Simulation summary

An O atom (bonded to 1 In, 2 Ga and 1 Zn; 3.93 Å from the defect) at interstitial H (charge +1; as a hydroxyl; nearest metals Ga at 2.3 Å, In at 2.5 Å, In at 2.8 Å, In at 3.1 Å and Zn at 3.2 Å) in a-InGaZnO<sub>4</sub> (cooling rate 3 K/ps) was studied in r2SCAN (remark: not checked against measurements; a learned potential made the glass; without the cell's charged background, about 0.2 eV higher per unit of positive charge; with the core hole its sign may differ), where its initial-state O 1s binding-energy shift (relative to its element's mean in the defect-free film) equals -0.31 eV and its initial-state O 1s binding-energy shift (relative to the same atom without the defect) equals 0.04 eV.